Computed values

Q: What does r2SCAN give for the (010) face of CuIn<sub>3</sub> (space group No. 11) (15.8 Å thick)?
A: The DOS within ~0.2 eV of E<sub>F</sub> is 0.371 states/eV per atom.

Task: estimate the PBEsol result for the (11-20) face of YNi<sub>4</sub>Ga<sub>2</sub>Al (space group No. 166) (6.0 Å thick).
Answer: DOS within ~0.2 eV of E<sub>F</sub> 0.617 states/eV per atom

Q: What does PBEsol give for the (100) face of FeIr<sub>2</sub>Rh (space group No. 139) (5.7 Å thick)?
A: The DOS within ~0.2 eV of E<sub>F</sub> is 1.442 states/eV per atom, the near-E<sub>F</sub> spin polarization is -7.29 % and the largest atomic spin magnetic moment is 2.935 Bohr magnetons.

Q: What does r2SCAN+rVV10 give for the (100) face of CaCoSi (space group No. 129) (17.4 Å thick)?
A: The DOS within ~0.2 eV of E<sub>F</sub> is 0.664 states/eV per atom.

Task: estimate the PBEsol result for the (110) face of Ti<sub>3</sub>Ni<sub>5</sub> (space group No. 123) (4.3 Å thick).
Answer: DOS within ~0.2 eV of E<sub>F</sub> 0.977 states/eV per atom

Q: What does r2SCAN+SOC give for ScZr<sub>7</sub> (space group No. 71)?
A: The DOS within ~0.2 eV of E<sub>F</sub> is 0.657 states/eV per atom.

Q: What does PBEsol give for the (11-20) face of Li<sub>2</sub>UN<sub>2</sub> (space group No. 164) (3.4 Å thick)?
A: The DOS within ~0.2 eV of E<sub>F</sub> is 0.952 states/eV per atom, the near-E<sub>F</sub> spin polarization is 73.30 % and the largest atomic spin magnetic moment is 1.004 Bohr magnetons.

Q: What does r2SCAN give for the (110) surface of TiVCrMn (space group P4mm) (10.2 Å film) (remark: doubtful: the cells may be in different spin or electronic states, so their differences needn't come from the stated change)?
A: The DOS within ~0.2 eV of E<sub>F</sub> is 1.216 states/eV per atom.